Simulation summary

The initial uptake of bis(ethylcyclopentadienyl)ruthenium after the inhibitor (dimethylamino)trimethylsilane (100 Pa; a layer with a one-molecule gap in each cell wherever it stays) on bare Ru(0001) surface relative to amorphous InGaZnO$_{4}$ with 6.9 OH nm⁻² (precursor gas at 10 Pa) was studied in transition-state theory on optB88-vdW//r²SCAN+rVV10 (no better than guessing on published processes) (remark: r2SCAN+rVV10 missed its lab check on sticking probabilities; first steps on ideal surfaces, not a film's selectivity; one patch of a glass that a learned potential made; the slab has a lower form; this approach missed its lab check on selectivity; uptake on InGaZnO4 may be too low; uptake on Ru(0001) may be too high), where its decadic logarithm of the uptake rate ratio r(Ru(0001))/r(InGaZnO$_{4}$) at 150 °C equals 42.4, its decadic logarithm of the uptake rate ratio r(Ru(0001))/r(InGaZnO$_{4}$) at 250 °C equals 35.4 and its decadic logarithm of the uptake rate ratio r(Ru(0001))/r(InGaZnO$_{4}$) at 350 °C equals 30.6.